Calculated properties

Calculations on InBeRbBr4 (P2_1/m, monoclinic) with r²SCAN+rVV10 yield a hole mass (along b) of 0.80 m_e, a hole mass (at 2° from [101]) of 1.7 m_e and a hole mass (at 20° from [10−1]) of 13 m_e.
Calculations on TaSc2LiO6 (R3, rhombohedral) with DFT (r2SCAN) yield a hole mass (in the ab plane) of 5.8 m_e and a hole mass (along c) of 6.3 m_e.